Computed values

formula  space group  case  theory  remark  result
Fe3Co3Ga2  Pmmm  -  vdW-DF  -  density of electronic states g(E) within roughly 0.4 eV on either side of the Fermi level 0.773 states/eV per atom; spin polarisation near the Fermi level -29.34 %; largest local spin magnetic moment μ_spin 2.721 μB
Ru3RhAl4  I4/mmm  neutral antisite Al on the Ru sublattice (site 1 of 2), 40-atom simulation cell  PBEsol  -  density of electronic states g(E) within roughly 0.4 eV on either side of the Fermi level 0.518 states/eV per atom
Co2Pt2PdNi  P4mm  -  PBEsol  -  density of electronic states g(E) within roughly 0.4 eV on either side of the Fermi level 1.254 states/eV per atom; spin polarisation near the Fermi level -50.25 %; largest local spin magnetic moment μ_spin 1.880 μB
CaNiAgGe  P4/nmm  -  LDA  -  density of electronic states g(E) within roughly 0.4 eV on either side of the Fermi level 0.601 states/eV per atom
ordered LaTe0.5Se0.25S0.25  P2/m  I substitutional on Se, on 1 of 4 sublattice sites  PBEsol  doubtful: the average over energy may be far from the value at the Fermi level itself, and can even change the other way  density of electronic states g(E) within roughly 0.4 eV on either side of the Fermi level 0.579 states/eV per atom
B2 MnPd  Pm-3m  In substitutional on Pd, on 1 of 16 sublattice sites  r²SCAN  not the ground state  density of electronic states g(E) within roughly 0.4 eV on either side of the Fermi level 0.425 states/eV per atom; spin polarisation near the Fermi level -28.65 %; net magnetic moment of the simulation cell (spin only) 72.41 μB; largest local spin magnetic moment μ_spin 4.260 μB
Pt4Pd5In4  P-1  neutral antisite Pd on the Pt sublattice (site 1 of 2), 26-atom simulation cell  optB88-vdW  -  density of electronic states g(E) within roughly 0.4 eV on either side of the Fermi level 0.425 states/eV per atom
La2RuPt3P4  P-4m2  -  r²SCAN  -  density of electronic states g(E) within roughly 0.4 eV on either side of the Fermi level 0.430 states/eV per atom
AuNiSb  F-43m  neutral interstitial B atom, 24-atom simulation cell  WC  -  density of electronic states g(E) within roughly 0.4 eV on either side of the Fermi level 0.482 states/eV per atom
Ca2PtPdSn4  Amm2  Ag substitutional on Pd, on 1 of 4 sublattice sites  r2SCAN+SOC  -  density of electronic states g(E) within roughly 0.4 eV on either side of the Fermi level 0.311 states/eV per atom
NbW3Co8  P-4m2  -  HISS  -  density of electronic states g(E) within roughly 0.4 eV on either side of the Fermi level 0.462 states/eV per atom; spin polarisation near the Fermi level 11.64 %; largest local spin magnetic moment μ_spin 2.056 μB
CdHgOSe  Pca21  -  LDA  -  density of electronic states g(E) within roughly 0.4 eV on either side of the Fermi level 0.257 states/eV per atom
Ba8CuGa2  C2/m  K substitutional on Ba (next to 1 Cu and 3 Ga), x_K = 12.5%  BEEF-vdW  -  density of electronic states g(E) within roughly 0.4 eV on either side of the Fermi level 1.094 states/eV per atom
CrIr5  Amm2  neutral Cr vacancy, 36-atom cell  HSE06  -  density of electronic states g(E) within roughly 0.4 eV on either side of the Fermi level 0.689 states/eV per atom
La2PtCu3  Fmmm  Ag substitutional on Pt, on 1 of 6 sublattice sites  r²SCAN  -  density of electronic states g(E) within roughly 0.4 eV on either side of the Fermi level 0.613 states/eV per atom
In5Se6  C2/m  Cl substitutional on Se (site 2 of 2), x_Cl = 16.7%  r2SCAN+SOC  -  density of electronic states g(E) within roughly 0.4 eV on either side of the Fermi level 0.028 states/eV per atom